Calculated properties

* bare Cu(111), reaction [C5H4N]* + Ru(tmm)(CO)3 → [C5H4N]Ru(tmm)(CO)2* + CO (Ru(tmm)(CO)3 = tricarbonyl(trimethylenemethane)ruthenium) at a full inhibitor layer of pyridine (bound by pyridine → C5H4N* + ½ H2; 4.7 per nm²), 1.48 nm² cell: optB88-vdW//r2SCAN+rVV10 (remark: not checked against measurements; from a constrained structure, not a true saddle) TS energy relative to separated reactants 2.38 eV, activation energy from the adsorbed state 3.00 eV
* amorphous Si3N4 with 4.3 NH2 and 4.3 NH per nm², reaction [C4H10N]H* + Ru(EtCp)2 → [C4H10N]Ru(EtCp)* + EtCpH (Ru(EtCp)2 = bis(ethylcyclopentadienyl)ruthenium) at a full inhibitor layer of butylamine (bound by BuNH2 → C4H11N*; 1.7 per nm²), less one molecule per cell,, 1.16 nm² cell: ωB97M-V//r2SCAN+rVV10 (remark: not checked against measurements; from a constrained structure, not a true saddle; its edge-sharing tetrahedra may be unusually reactive; one patch of a glass that a learned potential made; the slab has a lower form) TS energy relative to separated reactants 4.02 eV, activation energy from the adsorbed state 5.21 eV
* bare TiN(100) surface, reaction Ru(tmm)(CO)3 → Ru(tmm)(CO)2* + CO* (Ru(tmm)(CO)3 = tricarbonyl(trimethylenemethane)ruthenium) at a full inhibitor layer of acetic acid (bound by AcOH → C2H3O2* + ½ H2; 5.6 per nm²), 1.78 nm² cell: r2SCAN+rVV10 (remark: not checked against measurements; from a constrained structure, not a true saddle; its electronic state is in doubt) TS energy relative to separated reactants 2.83 eV, activation energy from the adsorbed state 3.32 eV, ETS(inhibited) − ETS(uninhibited), each at its best site 3.60 eV
* amorphous SiO2 with 4.1 OH/nm², reaction Ru(tmm)(CO)3 → Ru(tmm)(CO)2* + CO (Ru(tmm)(CO)3 = tricarbonyl(trimethylenemethane)ruthenium) at a full inhibitor layer of (tert-butyl)(dimethylamino)dimethylsilane (bound by SiMe2(tBu)(NMe2) + H* → SiC6H15* + C2H7N; 2.1 per nm²), 1.45 nm² cell: optB88-vdW//r2SCAN+rVV10 (remark: not checked against measurements; from a constrained structure, not a true saddle; one patch of a glass that a learned potential made; the slab has a lower form) TS energy relative to separated reactants 1.24 eV, activation energy from the adsorbed state 2.14 eV, ETS(inhibited) − ETS(uninhibited), each at its best site 0.53 eV